{"compound": "intermetallic HoCu4Cd", "space_group": "#216", "system": "(111) slab, half a layer of Cd termination above Cu", "method": "r2SCAN", "work function [eV]": 4.18}